crystal; symmetry; expt.; theory; formation energy [eV/atom]
Rh(BF4)F2; I4/mcm, No. 140; -; r²SCAN; -2.17
Mn4ZnGa; P3m1; -; r²SCAN; -0.12
lithium pertechnetate; F-43m, No. 216; -; r²SCAN; -1.76
CaSn2Se4F2; Aea2; -; r²SCAN; -1.40
Ti4C; Cmce, No. 64; -; r²SCAN; -0.37
Sn2NbTe6; Pc, No. 7; -; r2SCAN+rVV10; -0.31
Pd3InAs3; Pm; -; r2SCAN+rVV10; -0.39
Co4Pd; R-3m, No. 166; -; r2SCAN+rVV10; 0.08
MnRhB; Pnma; -; r²SCAN; -0.42
Zn2AlO2(AsO4); Pmn2_1, No. 31; -; r2SCAN+rVV10; -2.02
In2SiSe5; P2_1/c, No. 14; -; r2SCAN+rVV10; -0.56
Bi2As2Se3; R-3m, No. 166; -; r2SCAN+D4; -0.24
YAu3P2; Fd-3m; -; r2SCAN+rVV10; -0.51
NiScSbO5; P3c1; -; r2SCAN+U; -2.26
selenium(IV) oxide; P4_2/mbc, No. 135; formation enthalpy -230.1 kJ/mol (298 K); r2SCAN+rVV10; -0.75
InTaF3; P1, No. 1; -; r²SCAN; -2.44